Q: What does rev-vdW-DF2 give for the transition state for diffusion of F into the Ru/Si-terminated CsCl-type RuSi(110) surface (1.4 F atoms/nm², between its most stable site on the surface and that up to 2.15 Å deep) (remark: rough, as the saddle is mainly a motion of other atoms; the saddle leads to a state with a displaced host atom)?
A: The lower frequency of the two F modes orthogonal to the reaction coordinate in a rigid host is 264 cm⁻¹ and the higher of the two F vibrational frequencies perpendicular to the path (host atoms fixed) is 588 cm⁻¹.

Q: What does rev-vdW-DF2 give for atomic F on the Al-terminated γ-TiAl(110) surface (indices of the four-atom cell, the most weakly bound atom of an adsorbed layer of 10.2 F atoms/nm² (7 per cell), with the others left on the surface, most stable site)?
A: The wavenumber ν̃ of the lowest of three localised fluorine vibrations in a static lattice is 128 cm⁻¹, the second lowest of the three F normal-mode frequencies in a rigid host is 252 cm⁻¹ and the highest of the three vibrational frequencies of F (host atoms fixed) is 405 cm⁻¹.

Task: estimate the DFT (r2SCAN) result for a single F atom inserted into amorphous W64B20N16 (in one cell, at the highest saddle of the easiest endless path, with nearby atoms B 1.95, W 2.01, W 2.10 Å away) (remark: a learned potential made the glass; no mode is imaginary here, as the unstable one also moves the host).
Answer: wavenumber of the lowest of three localised fluorine modes in a rigid host 225 cm⁻¹, middle of the three F normal-mode frequencies in a rigid host 294 cm⁻¹ and highest of the three F vibrational frequencies with host atoms fixed 570 cm⁻¹